Formula & Symmetry & System & Method & WF [eV] \\
\hline
HfTi$_2$(21-30) surface & P6/mmm, hexagonal & - & r²SCAN & 3.98 \\
MnFe$_8$(110) surface & I4/mmm, tetragonal & - & r²SCAN & 4.64 \\
Y2AuS & Cmcm & (101) surface & r²SCAN & 3.06 \\
CaAcIn & P63/mmc & (11-24) surface & GGA-PBEsol & 3.06 \\
Ba5Pd2 & C2/c & (100) surface & r²SCAN & 2.28 \\
ZrAu(100) surface & P4/mmm, tetragonal & - & r²SCAN & 4.15 \\
TaCo$_3$(0001) surface & R-3m, rhombohedral & - & r²SCAN & 4.97 \\
Ho$_3$CBi(110) surface & Pm-3m, cubic & - & r2SCAN+rVV10 & 3.02 \\
Mg$_2$PdCu$_3$(11-26) surface & R-3m, rhombohedral & - & r²SCAN & 3.94 \\
PbSc$_2$O$_2$(102) surface & I4/mmm, tetragonal & - & r²SCAN & 3.24 \\
La$_2$SnSb(010) surface & Cmcm, orthorhombic & - & r²SCAN & 3.75 \\
HoNi2Al5 & Immm & (001) surface, no spin & r²SCAN & 3.93 \\
VMo(131) surface & Cmmm, orthorhombic & - & r²SCAN & 4.00 \\
LiPd$_2$Al(110) surface & Fm-3m, cubic & - & r²SCAN & 4.17 \\
Th2Al & I4/mcm & (312) surface & r2SCAN+rVV10 & 3.41 \\
Ta$_3$Nb$_2$Ge$_4$(30-2) surface & P2$_1$/c, monoclinic & - & r²SCAN & 4.38 \\
Zr3As & P42/n & (101) surface & r2SCAN+rVV10 & 3.62 \\
FeNi$_4$Pt$_4$(301) surface & I4/mmm, tetragonal & - & r²SCAN & 5.09 \\
ThCo & Cmcm & (010) surface, no spin & r²SCAN & 2.69 \\
TaV2C & P63/mmc & (10-12) surface & r²SCAN & 4.30 \\
NbPt3 & Pmmn & (100) surface & r²SCAN & 5.05 \\
RhAs & Pnma & (210) surface & GGA-PBEsol & 4.96 \\
ThAl$_3$(10-11) surface & P6$_3$/mmc, hexagonal & - & r²SCAN & 3.98 \\
Pd$_6$Si(101) surface & Cmcm, orthorhombic & - & r²SCAN & 4.79 \\